Simulation summary

Q: What does HSE give for La$_2$N$_2$S (space group C2/c, monoclinic)?
A: The theoretical smallest valence-to-conduction band separation at the same k-point is 1.40 eV, the theoretical E$_{gap}$ with SO coupling is 1.29 eV, the ρ is 5.93 g/cm^3 and the energy relative to the most stable decomposition products is -30 meV per atom.